Simulation summary

Crystal, Space group, Functional, Density of states N(E) averaged over approximately EF ± 0.4 eV [states/eV per atom]
SnWTe4, "P-6m2, hexagonal", r2SCAN, 0.369